Relaxed structures from a DFT study of F on N's site at the perfect basal screw dislocation in GaN (P63mc)

They can include metastable forms and reference structures, such as a clean host or a free molecule. Learned potentials proposed many of the starting structures, and made any amorphous part.

The defect in the dipole's cell (FGa288N287, charge +2), relaxed in r2SCAN:
576
Lattice="16.6421 -15.5336 1.5917 16.5744 15.5336 -1.592 0 0 12.7345" pbc="T T T"
N 23.265 7.469 -0.663
Ga 10.367 8.079 -0.637
Ga 23.247 5.546 -0.53
N 12.207 7.452 -0.481
Ga 21.42 8.109 -0.503
N 21.435 10.052 -0.49
Ga 12.213 10.664 -0.501
N 21.424 4.879 -0.38
Ga 12.221 5.498 -0.42
N 17.742 7.457 -0.403
Ga 15.9 8.089 -0.401
N 15.904 10.04 -0.41
Ga 17.743 10.68 -0.399
N 15.908 4.863 -0.311
Ga 17.739 5.508 -0.316
N 17.737 12.63 -0.328
Ga 15.902 13.261 -0.31
N 12.206 2.264 -0.183
Ga 21.326 2.936 -0.181
N 17.726 2.272 -0.127
Ga 15.889 2.914 -0.141
N 15.927 -0.319 0.139
Ga 17.752 0.324 0.116
N 21.436 -0.325 0.214
Ga 12.239 0.32 0.182
N 3.859 2.274 0.203
Ga 29.765 2.917 0.199
N 17.765 -2.906 0.323
Ga 15.925 -2.268 0.301
Ga 23.235 0.322 0.309
N 25.957 2.259 0.328
N 12.244 -2.916 0.392
Ga 21.448 -2.282 0.418
N 10.429 -0.321 0.379
Ga 10.413 -2.262 0.536
Ga 23.302 -4.858 0.647
N 23.294 -2.893 0.615
Ga 7.611 2.903 0.557
N 7.613 4.854 0.605
N 10.401 -5.497 0.659
Ga 26.035 5.532 0.675
N 27.013 -5.496 0.92
Ga 6.7 -4.837 0.946
N 9.43 7.443 0.94
Ga 24.197 8.115 0.909
N 6.692 -2.888 0.967
Ga 27.022 -2.274 1.031
N 24.215 4.865 1.023
Ga 9.443 5.487 0.959
N 27.025 -0.317 1.149
Ga 24.18 2.926 1.126
N 20.501 7.466 1.105
Ga 13.138 8.082 1.117
N 13.141 10.034 1.094
Ga 20.505 10.687 1.119
N 28.851 -2.914 1.181
Ga 4.856 -2.266 1.175
N 9.393 2.251 1.242
N 13.15 4.859 1.196
Ga 20.488 5.525 1.214
N 14.979 7.452 1.191
Ga 18.658 8.099 1.183
N 18.667 10.046 1.185
Ga 14.981 10.67 1.183
Ga 6.646 0.353 1.315
N 18.662 4.87 1.286
Ga 14.983 5.501 1.267
N 14.978 12.622 1.265
Ga 18.663 13.268 1.271
N 4.838 -0.317 1.386
N 32.532 -0.32 1.434
Ga 28.844 0.314 1.378
N 20.444 2.269 1.429
Ga 13.135 2.912 1.399
Ga 1.15 0.326 1.469
N 14.97 2.27 1.466
Ga 18.62 2.922 1.456
N 14.997 -13.27 1.713
Ga 18.682 -12.613 1.746
N 18.676 -0.322 1.736
Ga 14.997 0.321 1.714
N 13.174 -0.322 1.79
Ga 20.491 0.328 1.758
N 28.792 2.262 1.76
Ga 4.796 2.925 1.835
N 18.695 -10.664 1.908
Ga 15.023 -10.027 1.922
N 15.006 -2.909 1.908
Ga 18.681 -2.273 1.909
N 13.179 -10.675 1.989
Ga 20.534 -10.024 1.994
N 15.005 -8.081 1.993
Ga 18.691 -7.442 2.006
N 18.692 -5.491 1.997
Ga 15.007 -4.855 1.995
N 20.523 -2.907 2.008
Ga 13.168 -2.269 1.957
N 24.285 -0.312 2.008
Ga 9.445 0.324 1.962
N 6.59 2.244 2.021
Ga 26.979 2.919 1.974
N 20.53 -8.074 2.089
Ga 13.171 -7.435 2.069
N 13.168 -5.494 2.08
Ga 20.531 -4.863 2.068
N 9.464 -2.901 2.169
Ga 24.241 -2.271 2.216
N 26.991 4.853 2.199
Ga 6.662 5.484 2.186
N 9.458 -8.071 2.25
Ga 24.234 -7.456 2.292
N 24.24 -5.495 2.257
Ga 9.473 -4.846 2.266
N 7.633 -5.478 2.519
Ga 26.078 -4.868 2.499
Ga 7.641 -2.249 2.55
N 23.267 7.452 2.517
Ga 10.368 8.071 2.543
N 26.068 -2.907 2.575
N 10.39 4.852 2.593
Ga 23.259 5.509 2.626
N 12.21 7.448 2.701
Ga 21.427 8.104 2.683
N 21.437 10.05 2.695
Ga 12.216 10.655 2.68
N 3.925 -2.898 2.766
Ga 29.787 -2.281 2.799
N 7.686 -0.308 2.758
Ga 26.049 0.302 2.766
N 23.188 2.243 2.795
Ga 10.379 2.908 2.832
N 21.427 4.876 2.798
Ga 12.222 5.495 2.764
N 17.742 7.457 2.783
Ga 15.901 8.087 2.783
N 15.906 10.038 2.773
Ga 17.744 10.679 2.785
N 29.782 -0.326 2.949
N 15.907 4.862 2.874
Ga 17.737 5.509 2.872
N 17.742 12.628 2.855
Ga 15.907 13.259 2.87
N 2.078 -0.316 3.035
Ga 3.904 0.34 3.025
Ga 31.614 0.316 3.044
N 12.206 2.265 3.002
Ga 15.885 2.914 3.047
Ga 21.383 2.929 2.97
N 17.718 2.271 3.067
N 17.755 -13.262 3.314
Ga 15.931 -12.62 3.324
N 15.923 -0.32 3.325
Ga 17.746 0.323 3.303
N 21.443 -0.325 3.391
Ga 12.239 0.32 3.367
N 3.86 2.275 3.386
Ga 29.748 2.91 3.365
N 15.935 -10.673 3.498
Ga 17.775 -10.027 3.507
N 17.762 -2.907 3.508
Ga 15.923 -2.269 3.485
Ga 23.243 0.339 3.456
N 25.983 2.237 3.536
N 21.461 -10.658 3.587
Ga 12.255 -10.026 3.609
N 17.767 -8.078 3.59
Ga 15.93 -7.442 3.585
N 15.928 -5.495 3.588
Ga 17.766 -4.858 3.581
N 12.244 -2.915 3.577
Ga 21.451 -2.282 3.598
N 10.429 -0.32 3.564
N 12.236 -8.083 3.663
Ga 21.461 -7.45 3.695
N 21.465 -5.494 3.674
Ga 12.243 -4.857 3.678
Ga 10.412 -2.262 3.72
Ga 7.61 2.904 3.741
Ga 10.401 -7.435 3.828
N 10.403 -5.493 3.846
Ga 23.301 -4.863 3.825
N 23.293 -2.9 3.795
N 7.613 4.855 3.79
Ga 26.047 5.5 3.837
N 23.299 -8.093 3.862
N 27.016 -5.506 4.099
Ga 6.699 -4.835 4.134
Ga 9.444 5.487 4.144
N 9.432 7.444 4.125
Ga 24.201 8.098 4.086
N 6.691 -2.886 4.153
Ga 27.027 -2.293 4.197
N 24.22 4.851 4.198
N 27.044 -0.339 4.33
Ga 24.203 2.909 4.254
N 20.504 7.461 4.288
Ga 13.14 8.075 4.299
N 13.146 10.026 4.276
Ga 20.506 10.684 4.303
N 28.857 -2.925 4.364
Ga 4.855 -2.265 4.359
N 9.393 2.252 4.426
N 13.15 4.86 4.382
Ga 20.497 5.517 4.392
N 14.981 7.449 4.376
Ga 18.662 8.096 4.368
N 18.668 10.044 4.37
Ga 14.986 10.665 4.366
N 14.988 12.616 4.447
Ga 6.645 0.353 4.499
N 18.668 4.868 4.469
Ga 14.984 5.499 4.453
Ga 18.663 13.267 4.457
N 4.837 -0.316 4.571
N 32.542 -0.323 4.616
Ga 28.86 0.301 4.557
N 20.473 2.269 4.598
Ga 13.135 2.912 4.586
Ga 18.642 2.919 4.633
Ga 1.157 0.325 4.652
N 14.97 2.27 4.655
N 14.996 -13.269 4.896
Ga 18.683 -12.614 4.928
N 18.682 -0.321 4.918
Ga 14.996 0.321 4.9
Ga 20.499 0.33 4.933
N 28.81 2.247 4.948
N 13.174 -0.322 4.975
Ga 4.795 2.925 5.019
N 18.695 -10.664 5.092
Ga 15.017 -10.031 5.103
N 15.005 -2.91 5.093
Ga 13.168 -2.269 5.142
Ga 18.682 -2.273 5.091
Ga 9.445 0.324 5.146
Ga 26.996 2.903 5.102
N 13.176 -10.681 5.173
Ga 20.534 -10.025 5.177
N 15.004 -8.084 5.176
Ga 13.168 -7.444 5.249
Ga 18.691 -7.443 5.189
N 18.692 -5.492 5.181
Ga 15.006 -4.858 5.179
Ga 20.53 -4.865 5.249
N 20.523 -2.909 5.188
N 24.295 -0.323 5.184
N 6.59 2.245 5.205
N 20.53 -8.075 5.273
N 13.168 -5.5 5.264
N 9.463 -8.091 5.432
N 24.237 -5.505 5.437
N 9.463 -2.902 5.354
Ga 24.242 -2.282 5.389
N 26.994 4.834 5.383
Ga 6.662 5.486 5.372
Ga 24.233 -7.464 5.473
Ga 9.471 -4.847 5.451
N 7.634 -5.488 5.702
Ga 26.075 -4.889 5.672
N 26.065 -2.933 5.739
Ga 7.641 -2.249 5.734
N 23.272 7.443 5.7
Ga 10.367 8.076 5.731
N 10.389 4.854 5.777
Ga 23.268 5.498 5.796
N 7.686 -0.307 5.942
Ga 26.057 0.281 5.907
Ga 12.221 5.498 5.949
N 12.209 7.452 5.887
Ga 21.432 8.097 5.864
N 21.438 10.045 5.878
Ga 12.228 10.64 5.864
N 3.925 -2.9 5.951
Ga 29.8 -2.292 5.975
N 23.211 2.239 5.987
Ga 10.378 2.909 6.016
N 21.436 4.871 5.981
N 17.744 7.454 5.967
Ga 15.903 8.086 5.968
N 15.905 10.037 5.96
Ga 17.745 10.677 5.97
N 17.74 12.628 6.041
N 29.803 -0.337 6.128
Ga 21.404 2.926 6.143
N 15.912 4.861 6.059
Ga 17.744 5.505 6.055
Ga 15.905 13.258 6.058
N 2.077 -0.317 6.223
Ga 3.904 0.34 6.211
Ga 31.63 0.311 6.224
N 12.204 2.265 6.186
N 17.735 2.27 6.249
Ga 15.895 2.912 6.23
N 17.759 -13.263 6.496
Ga 15.937 -12.621 6.499
N 15.929 -0.32 6.509
Ga 17.755 0.323 6.487
Ga 29.782 2.906 6.527
N 21.448 -0.331 6.57
Ga 12.239 0.32 6.551
Ga 23.242 0.337 6.611
N 3.859 2.275 6.571
N 15.935 -10.674 6.68
Ga 17.775 -10.027 6.69
N 17.766 -2.906 6.692
Ga 15.925 -2.269 6.669
N 10.428 -0.321 6.747
N 26.003 2.215 6.744
N 21.461 -10.657 6.771
Ga 12.256 -10.033 6.789
N 12.237 -8.09 6.848
N 17.767 -8.079 6.775
Ga 15.929 -7.443 6.768
N 15.929 -5.496 6.772
Ga 17.767 -4.858 6.765
N 12.244 -2.917 6.76
Ga 21.448 -2.286 6.776
Ga 21.459 -7.451 6.88
N 21.462 -5.496 6.858
Ga 12.243 -4.86 6.86
Ga 10.412 -2.263 6.904
Ga 7.61 2.905 6.925
N 23.3 -8.09 7.049
Ga 10.401 -7.443 7.006
N 10.403 -5.499 7.029
Ga 23.299 -4.875 7.003
N 23.289 -2.913 6.966
N 7.613 4.856 6.974
Ga 26.045 5.503 7.009
N 27.014 -5.494 7.29
Ga 6.701 -4.841 7.315
N 6.692 -2.89 7.336
Ga 27.052 -2.366 7.333
Ga 9.444 5.489 7.328
N 9.431 7.448 7.31
Ga 24.202 8.095 7.266
N 27.089 -0.407 7.43
Ga 24.23 2.91 7.44
N 24.227 4.85 7.384
N 28.878 -2.944 7.543
Ga 4.856 -2.267 7.543
N 20.507 7.456 7.472
Ga 13.14 8.078 7.488
N 13.143 10.03 7.47
Ga 20.508 10.683 7.485
N 9.392 2.252 7.61
N 13.15 4.861 7.565
Ga 14.985 5.499 7.635
Ga 20.504 5.512 7.573
N 14.98 7.45 7.56
Ga 18.664 8.094 7.55
N 18.669 10.042 7.554
Ga 14.984 10.666 7.552
N 14.978 12.619 7.634
Ga 18.663 13.266 7.641
Ga 28.885 0.281 7.726
Ga 6.645 0.353 7.683
N 18.676 4.864 7.654
N 4.838 -0.318 7.755
N 32.536 -0.324 7.809
Ga 1.154 0.324 7.84
N 14.971 2.27 7.834
N 20.499 2.263 7.781
Ga 13.136 2.913 7.768
Ga 18.655 2.916 7.817
N 15.016 -13.275 8.078
Ga 18.681 -12.615 8.113
N 18.693 -0.32 8.103
Ga 14.998 0.321 8.082
Ga 20.515 0.321 8.121
N 28.853 2.227 8.126
Ga 27.117 2.945 8.124
N 13.175 -0.322 8.158
Ga 4.795 2.926 8.203
N 18.694 -10.665 8.275
Ga 15.021 -10.031 8.286
N 15.006 -2.91 8.276
Ga 13.168 -2.269 8.325
Ga 18.686 -2.273 8.276
Ga 9.444 0.324 8.329
N 13.178 -10.688 8.357
Ga 20.533 -10.025 8.362
N 15.004 -8.085 8.36
Ga 13.169 -7.444 8.429
Ga 18.691 -7.442 8.373
N 13.168 -5.501 8.446
N 18.694 -5.491 8.365
Ga 15.006 -4.858 8.362
Ga 20.533 -4.862 8.435
N 20.53 -2.904 8.376
N 24.272 -0.351 8.369
N 6.59 2.245 8.389
N 20.53 -8.075 8.458
N 9.463 -2.904 8.537
N 9.466 -8.095 8.615
N 24.242 -5.486 8.626
Ga 9.472 -4.849 8.633
Ga 24.204 -2.327 8.569
N 26.996 4.811 8.561
Ga 6.662 5.488 8.555
Ga 24.235 -7.454 8.66
N 7.635 -5.492 8.885
Ga 26.08 -4.868 8.869
N 26.074 -2.875 8.932
Ga 7.641 -2.25 8.917
N 23.272 7.444 8.883
Ga 10.366 8.08 8.915
Ga 26.07 -0.104 8.982
N 10.389 4.854 8.96
Ga 23.268 5.506 8.974
Ga 21.43 8.099 9.047
N 3.925 -2.901 9.134
N 7.686 -0.308 9.125
Ga 12.22 5.499 9.132
N 12.206 7.453 9.071
N 17.743 7.454 9.148
N 15.905 10.039 9.144
N 21.439 10.046 9.062
Ga 12.215 10.659 9.051
Ga 29.789 -2.289 9.166
N 23.298 2.242 9.227
Ga 10.378 2.909 9.199
N 15.911 4.862 9.241
N 21.445 4.861 9.168
Ga 17.742 5.506 9.235
Ga 15.901 8.088 9.151
Ga 17.744 10.678 9.153
N 17.737 12.629 9.224
Ga 15.902 13.26 9.242
N 29.776 -0.332 9.326
Ga 21.405 2.914 9.328
N 2.077 -0.317 9.407
Ga 3.904 0.34 9.394
Ga 31.613 0.314 9.415
N 12.205 2.265 9.368
N 17.731 2.27 9.424
Ga 15.893 2.913 9.41
N 17.756 -13.263 9.684
Ga 15.932 -12.622 9.692
N 15.93 -0.319 9.69
Ga 12.239 0.32 9.733
Ga 17.755 0.323 9.667
Ga 29.756 2.923 9.744
N 21.471 -0.316 9.76
N 3.859 2.275 9.754
N 15.935 -10.675 9.865
Ga 17.776 -10.027 9.873
Ga 17.768 -4.856 9.948
N 12.244 -2.916 9.943
N 17.766 -2.905 9.875
Ga 15.925 -2.269 9.851
N 10.429 -0.321 9.93
Ga 23.288 0.327 9.857
N 21.462 -10.656 9.955
Ga 12.268 -10.023 9.974
N 12.235 -8.088 10.032
N 17.767 -8.078 9.958
Ga 15.931 -7.441 9.95
N 15.93 -5.494 9.955
N 21.465 -5.493 10.043
Ga 12.242 -4.859 10.043
Ga 21.452 -2.276 9.969
F 26.138 2.443 9.957
Ga 21.461 -7.449 10.063
Ga 10.412 -2.262 10.087
Ga 7.61 2.905 10.108
N 23.301 -8.087 10.231
Ga 10.399 -7.442 10.19
N 10.402 -5.5 10.213
Ga 23.3 -4.867 10.203
N 23.294 -2.902 10.173
N 7.613 4.856 10.157
Ga 26.051 5.487 10.201
N 27.011 -5.489 10.474
Ga 6.702 -4.841 10.497
N 6.692 -2.891 10.519
Ga 9.444 5.489 10.511
N 9.431 7.447 10.492
Ga 24.202 8.098 10.451
Ga 27.029 -2.298 10.593
N 24.211 4.871 10.596
N 13.139 10.038 10.648
N 28.851 -2.912 10.734
Ga 4.857 -2.266 10.726
N 26.989 -0.27 10.663
N 13.15 4.861 10.748
N 14.977 7.453 10.742
N 20.505 7.459 10.653
Ga 13.137 8.084 10.669
Ga 18.661 8.095 10.732
N 18.668 10.044 10.736
Ga 14.98 10.671 10.735
Ga 20.506 10.686 10.667
N 9.393 2.251 10.793
Ga 23.909 3.015 10.821
N 18.67 4.867 10.835
Ga 14.983 5.501 10.817
Ga 20.497 5.516 10.755
N 14.973 12.625 10.816
Ga 18.662 13.268 10.823
N 4.838 -0.317 10.938
Ga 28.838 0.322 10.916
Ga 6.646 0.353 10.866
Ga 13.136 2.912 10.95
N 32.533 -0.321 10.99
Ga 1.151 0.325 11.022
N 14.971 2.27 11.015
N 20.479 2.273 10.96
Ga 18.64 2.919 10.994
N 14.994 -13.27 11.27
Ga 18.682 -12.614 11.298
N 13.175 -0.322 11.34
N 18.69 -0.318 11.284
Ga 14.998 0.321 11.264
Ga 20.51 0.33 11.301
N 28.779 2.271 11.314
Ga 4.795 2.926 11.386
N 13.178 -10.674 11.542
N 18.695 -10.664 11.459
Ga 15.024 -10.027 11.47
Ga 20.534 -10.024 11.546
N 15.005 -8.082 11.543
N 18.693 -5.491 11.548
Ga 15.008 -4.855 11.545
N 15.006 -2.909 11.459
Ga 13.168 -2.269 11.508
Ga 18.685 -2.271 11.459
Ga 9.445 0.324 11.513
N 20.53 -8.074 11.641
Ga 13.172 -7.435 11.612
Ga 18.691 -7.442 11.556
N 13.169 -5.495 11.628
Ga 20.532 -4.861 11.619
N 20.527 -2.904 11.558
N 24.277 -0.297 11.575
N 6.59 2.245 11.571
N 9.463 -2.902 11.72
Ga 27.069 3.019 11.7
Ga 6.662 5.486 11.738
N 9.462 -8.106 11.794
Ga 24.234 -7.455 11.845
N 24.241 -5.492 11.812
Ga 9.472 -4.846 11.816
Ga 24.237 -2.266 11.771
N 27.002 4.906 11.768
N 7.636 -5.491 12.068
Ga 26.077 -4.864 12.056
N 26.067 -2.894 12.131
Ga 7.641 -2.249 12.1
N 10.39 4.853 12.143
N 3.924 -2.899 12.317
N 7.687 -0.307 12.308
Ga 26.026 0.321 12.322
Ga 29.785 -2.273 12.355
N 23.133 2.25 12.424
Ga 10.379 2.909 12.382
N 29.763 -0.315 12.495
N 2.076 -0.316 12.589
Ga 3.903 0.34 12.577
Ga 31.607 0.315 12.594
N 17.755 -13.262 12.866
Ga 15.933 -12.619 12.874
N 15.935 -10.672 13.048
N 21.461 -10.657 13.138
Ga 17.776 -10.026 13.057
N 17.767 -8.078 13.141
Ga 15.93 -7.44 13.135
N 15.929 -5.493 13.138
Ga 17.767 -4.857 13.131
Ga 12.279 -9.998 13.161
N 12.241 -8.068 13.214
Ga 21.462 -7.447 13.247
N 21.466 -5.49 13.226
Ga 12.243 -4.859 13.227
N 23.3 -8.09 13.415
Ga 10.398 -7.441 13.373
